First-principles data

When a Br atom (no bond to the surface; accepting 3 H bonds from O) of reacted HBr (split into Br (with no bond to the surface) and H (on O)) on AlN(0001) with 75% OH and 25% H2O on the top-layer Al sites (adsorbed at a surface density of 1.00 × 10¹⁴ per cm²) is calculated with PBEsol ΔSCF on r2SCAN+rVV10 geometries (remark: its lab check passed, but had no case like this; the slab has an unscreened polarization field; the surface is metastable, as it has a lower form; the slab's own field lowers the top's lines by roughly 0.55 eV against the substrate's; other products may be lower), the core-level Br 3d5/2 binding energy (from the vacuum level of the adsorbate-free surface, calibrated to one measured line) is 72.84 eV.
We ran HSE06 ΔSCF on r2SCAN+rVV10 geometries on a Br atom (bonded to Si of the surface) of reacted HBr (split into Br (on Si) and H (on N)) on clean β-Si3N4(10-10) surface (adsorbed at a surface density of 0.76 × 10¹⁴ per cm²) (remark: its lab check passed, but had no case like this; other products may be lower) and found that its core-level Br 3d5/2 binding energy (from the vacuum level of the adsorbate-free surface, calibrated to one measured line) is 75.54 eV.
We ran HSE06 ΔSCF on r2SCAN+rVV10 geometries on a Br atom (bonded to O and Zr of the surface) of reacted Br2 (split into Br (on Zr) and Br (on O and Zr)) on pristine monoclinic ZrO2(-111) (adsorbed at a surface density of 0.75 × 10¹⁴ per cm²) (remark: its lab check passed, but had no case like this; other products may be lower; less sure, as electrons probably drifted into a level that the hole pulls down) and found that its core-level Br 3d5/2 binding energy (from the vacuum level of the adsorbate-free surface, calibrated to one measured line) is 76.00 eV.
We ran PBEsol ΔSCF on r2SCAN+rVV10 geometries on a Br atom (bonded to Si of the surface) of reacted HBr (split into Br (on Si) and H (on C)) on bare 4H-SiC(11-20) (coverage 0.93 per nm²) (remark: its lab check passed, but had no case like this; other products may be lower) and found that its core-level Br 3d5/2 binding energy (from the vacuum level of the adsorbate-free surface, calibrated to one measured line) is 74.22 eV.